{"formula": "CaB2C2", "sg": "I4/mcm", "xc": "PBEsol, Reuss's bound at 300 K", "PBEsol Reuss bulk modulus K_R at 300 K [GPa]": 103.1}
{"formula": "Sc3P", "sg": "Pnma", "xc": "PBE, from the Fermi surface", "average plasma frequency ω_p [eV]": 1.15}